Calculated properties

- c-elemental silicon, substitutional germanium impurity next to a substitutional nitrogen impurity, charge 0, spin 1/2, about C3v symmetry, nucleus: Si with 4 Si at 2.35 Å, 3.77 Å from the atom with the most spin, mean of 3 alike: PBEsol on HSE06 geometries (remark: sensitive to the k-mesh) spin density integrated over the atom's Voronoi cell 0.034 electrons